At the EAM (force field) level, MoNi3 (space group R-3m, rhombohedral) shows a C11 of 180.4 GPa, a C12 of 89.91 GPa, a C13 of 67.43 GPa, a C33 of 249.1 GPa and a C44 of 25.61 GPa.